Computed values

Sn₂CdS₃ in P3̄m1, No. 164 / SevenNet-l3i5 (machine-learned potential) / GH: 16.38 GPa / VRH-averaged elastic modulus E: 45.14 GPa / C11: 80.07 GPa / C12: 53.55 GPa / C13: 51.09 GPa / C33: 82.65 GPa
Cu₄In₃Sn in Pmm2, No. 25 / PET-OMat-S (machine-learned potential) / GH: 27.03 GPa / VRH-averaged elastic modulus E: 71.55 GPa / Poisson's ratio from the Hill-averaged bulk and shear moduli: 0.324 / longitudinal sound speed in the polycrystalline material: 3.564 km s⁻¹ / vt (polycrystal): 1.820 km s⁻¹ / Debye temperature (elastic): 230.6 K
MgCoO2 in Pmn21 / PET-OMat-S (machine-learned potential) / GH: 36.63 GPa / VRH-averaged elastic modulus E: 100.0 GPa
CdSb₂ in Pna2₁, No. 33 / PET-MAD-S 1.6 (machine-learned potential) / GH: 15.67 GPa / VRH-averaged elastic modulus E: 41.38 GPa / Poisson's ratio from the Hill-averaged bulk and shear moduli: 0.321 / longitudinal sound speed in the polycrystalline material: 3.281 km s⁻¹ / vt (polycrystal): 1.685 km s⁻¹ / Debye temperature (elastic): 170.6 K